crystal  system  theory  remark  energy relative to the start at s = 2.93 Å [meV per 5-atom cell]  energy relative to the start at s = 3.41 Å [meV per 5-atom cell]  energy relative to the start at s = 3.79 Å [meV per 5-atom cell]  energy relative to the start at s = 4.27 Å [meV per 5-atom cell]  energy relative to the start at s = 4.64 Å [meV per 5-atom cell]  energy relative to the start at s = 5.04 Å [meV per 5-atom cell]
single-layer In2S3 with an α-In2Se3-type structure  uniform polarization reversal at fixed lattice, starting with the fourfold metal below and sixfold above, s is the path length over all atoms  r²SCAN+rVV10  not checked against measurements  -24.1  -14.2  10.4  24.6  19.2  6.8